Computed values

rhombohedral Sc3InSe3S3 [R3, #146], superlattice with 2/2 periodicity by DFT-HSE06 -> mass density 4.217 g cm⁻³, average nearest-neighbor distance 2.610 Å, lattice parameter a 6.642 Å, unit-cell edge length c 36.03 Å, mean interatomic distance between sulfur and its 4 nearest neighbouring atoms 2.618 Å, mean interatomic distance between selenium and its 4 nearest neighbouring atoms 2.702 Å
LaAu4In [F-43m] by PET-OMat-S (machine-learned potential) -> incompressibility 95 GPa
BaSrMg2O8 [C2], 2 + 2 superlattice by DFT-r2SCAN -> V/N 13 Å³/atom
orthorhombic ZrTa3AlSn [Aem2, #39], superlattice with 1/1 periodicity by DFT-r2SCAN -> mean interatomic distance between aluminum and its 10 nearest neighbouring atoms 2.752 Å